Computed values

With r2SCAN, we obtain for NiPdGe2 (Pmc21) an electric field gradient Vzz at Ni of 0.92 ×10²¹ V/m², a ηQ(Ni) of 0.98, a Ni quadrupolar coupling constant CQ (absolute value) of 3.59 MHz, a highest-frequency Ni NQR line of 2.06 MHz, an electric field gradient Vzz at Pd of 2.92 ×10²¹ V/m² and a ηQ(Pd) of 0.71. With r2SCAN, we obtain for TiNbSb (Pnma) an orbital-resolved DOS at EF for Ti 3d (eV⁻¹ per Ti atom) of 0.92, an orbital-resolved DOS at EF for Nb 4d (eV⁻¹ per Nb atom) of 0.51, an orbital-resolved DOS at EF for Sb 5s (eV⁻¹ per Sb atom) of 0.015 and an orbital-resolved DOS at EF for Sb 5p (eV⁻¹ per Sb atom) of 0.096. With r2SCAN, we obtain for Al2IrLa (R-3m, no. 166) a plasma energy of 5.01 eV, an rms band velocity at the Fermi level of 5.54 ×10⁵ m/s, an interconnect figure of merit ρλ of 11.5 ×10⁻¹⁶ Ω m², a minimum unscreened plasma frequency of 3.11 eV, a maximum plasma energy ħω_p of 5.73 eV and a resistivity–mean free path product along the best axis of 9.03 ×10⁻¹⁶ Ω m². Calculations on ZrNbZn4 (F-43m) with r2SCAN yield an orbital-resolved DOS at EF for Zr 4d (eV⁻¹ per Zr atom) of 0.75, an orbital-resolved DOS at EF for Nb 4d (eV⁻¹ per Nb atom) of 1.25 and an orbital-resolved DOS at EF for Zn 3d (eV⁻¹ per Zn atom) of 0.014. Calculations on LaPdAs (P63/mmc) with HSE06 yield a computed bandgap energy of 0.0 eV. With r2SCAN+U, we obtain for CoSrLi2O4 (I-42m, no. 121) an electric field gradient Vzz at O of 3.80 ×10²¹ V/m², a ηQ(O) of 0.05, an O quadrupolar coupling constant CQ (absolute value) of 2.35 MHz and a highest-frequency O NQR line of 0.706 MHz. Calculations on AlLaSe3 (C2/m, no. 12) with r2SCAN+rVV10 yield a cell volume per atom of 26 Å³/atom. With r2SCAN, we obtain for monoclinic Cr3S4 an orbital-resolved DOS at EF for Cr 3d (eV⁻¹ per Cr atom) of 0.32 and an orbital-resolved DOS at EF for S 3p (eV⁻¹ per S atom) of 0.057. Calculations on NbRh5Zn2 (I4/mmm) with r2SCAN yield an absorptive part of the interband relative permittivity at 0.5 eV of 76, an absorptive part of the interband relative permittivity at 0.75 eV of 67, an absorptive part of the interband relative permittivity at 1 eV of 54, an absorptive part of the interband relative permittivity at 1.25 eV of 45, an absorptive part of the interband relative permittivity at 1.5 eV of 38 and an absorptive part of the interband relative permittivity at 2 eV of 39. Calculations on HfNbB3 (Cmcm) with r2SCAN yield a lightness (L*) of 77, a CIELAB a* of -1, a b* (CIELAB color) of 3 and a CIELAB chroma C* of 3. With r2SCAN+rVV10, we obtain for SrBi5O9 (P1) an orbital-resolved DOS at EF for Sr 4d (eV⁻¹ per Sr atom) of 0.008, an orbital-resolved DOS at EF for Bi 6s (eV⁻¹ per Bi atom) of 0.034, an orbital-resolved DOS at EF for Bi 6p (eV⁻¹ per Bi atom) of 0.012 and an orbital-resolved DOS at EF for O 2p (eV⁻¹ per O atom) of 0.043. With r2SCAN+rVV10, we obtain for Tl2USe2S2 (Immm) a density of states effective mass for electrons of 5.5 m_e, an effective density of states in the conduction band at 300 K of 3.2e+20 cm^-3, an energy offset of the second conduction band from the first of 0.04 eV, a valence-band hole effective mass of 0.97 m_e, an effective hole mass for density of states calculations of 1.9 m_e and a valence band effective density of states Nv at 300 K of 6.7e+19 cm^-3. Calculations on BiNb5 (Cmmm, no. 65) with r2SCAN yield a shear modulus of elasticity of 36.5 GPa, a Young's modulus E of 102 GPa, a Poisson's ratio of 0.40, a D_calc of 9.80 g/cm3, a bulk modulus (K) of 165 GPa and a universal anisotropy factor AU of 6.7. With r2SCAN, we obtain for TaTiKO5 (Pnma, no. 62) an energy above hull (E_hull) of 20 meV per atom, a crystal binding energy relative to isolated atoms of 6.52 eV atom⁻¹, a D_calc of 5.13 g/cm3 and a DFT+SOC formation energy of -3.057 eV atom⁻¹. With r2SCAN, we obtain for ZnRuCa (Imma, no. 74) a real part of the dielectric function at 633 nm of -6.2 and an Im(ε) at 633 nm of 20. With r2SCAN+rVV10, we obtain for C8H4N4O2Pb (C2221) a splitting of the top two valence bands of 0.00 eV. With r2SCAN, we obtain for Sn2Ba6N (P2_1/c, no. 14) a N 2p orbital occupancy per atom of 4.7 and a VBM-referenced center of mass of the occupied N 2p partial DOS of -2.17 eV. With r2SCAN+U, we obtain for RhFeF6 (P-31c, no. 163) an electron effective mass of 5.50 m_e. With r2SCAN, we obtain for AlPd5Si (P4/mmm, no. 123) an absorption cross section per unit volume of a small sphere in water from 400 to 700 nm of 15 μm²/μm³ and an absorption cross section per unit volume of a small sphere in water from 700 to 1350 nm of 4.8 μm²/μm³. Calculations on alpha-lithium orthoborate with r2SCAN yield a bulk modulus K of 80 GPa. With r2SCAN+rVV10, we obtain for (HCl)2(SeCl4) (C2/c) a density of states effective mass for electrons of 6.7 m_e, an effective density of states in the conduction band at 300 K of 4.4e+20 cm^-3, an energy offset of the second conduction band from the first of 0.00 eV, a valence-band hole effective mass of 3.7 m_e, an effective hole mass for density of states calculations of 4.9 m_e and a valence band effective density of states Nv at 300 K of 2.7e+20 cm^-3. With r2SCAN+U, we obtain for RbMgPuCl6 (P-31c) a cell volume per atom of 33 Å³/atom. Calculations on Sc2LaRb3Se6 (C2/m, no. 12) with r2SCAN+rVV10 yield an average QTAIM charge of Rb of 0.78 e, an average QTAIM charge of La of 1.84 e, an average QTAIM charge of Sc of 1.83 e and an average QTAIM charge of Se of -1.31 e. Calculations on MgTi2FeIr2Al2 (P-4m2) with r2SCAN yield a Neel temperature of 559 K, a TMF of 705 K, an asymptotic Curie temperature of 155 K, a magnon bandwidth W of 335 meV and a speed of the fastest magnons of 62 km s⁻¹.